First-principles data

At the ωB97M-V//r²SCAN+rVV10 level, the reaction N-H* + AlHMe2 → N-AlMe2* + H2 (AlHMe2 = hydridodimethylaluminium) on amorphous Si3N4 film surface with NH2 and NH site densities of 4.3 and 4.3 nm⁻², respectively (1.16 nm² supercell) (remark: not checked against measurements; its edge-sharing tetrahedra may be unusually reactive; one patch of a glass that a learned potential made; the gaseous product is hardly bound there; the slab has a lower form) shows a reaction energy (from the separated reactants to the adsorbed products) of -1.20 eV.
At the HSE06 on r²SCAN geometries level, an O atom (bonded to 4 Zn; 3.63 Å from the defect) at an O vacancy holding two H (charge 0; as two H on metals; the missing O was bonded to 4 Zn; nearest metals Zn at 1.9 Å, Zn at 2.0 Å, Zn at 2.1 Å, Zn at 2.1 Å and Zn at 3.7 Å) in In-Ga-Zn oxide (amorphous, 1:1:4 metal atomic ratio) (remark: such values missed their lab check; a learned potential made the glass; includes a lasting rearrangement of the glass) shows a quadrupole coupling C_Q of ¹⁷O of 0.64 MHz.